With r2SCAN, we obtain for interstitial O atom at the boundary between fcc Ir grains meeting on (1 -4 1)/(-11 -4 5), asymmetric Σ27, 35.4° (site ranked 2 of 123 from the most stable by a learned potential, 1.06 solute atoms per nm²) (remark: the solute changed the boundary's structure) a shortest O–Ir interatomic distance of 2.05 Å, a Bader charge on the oxygen solute of -0.89 e and a Voronoi cell volume of the O solute of 14.0 Å^3.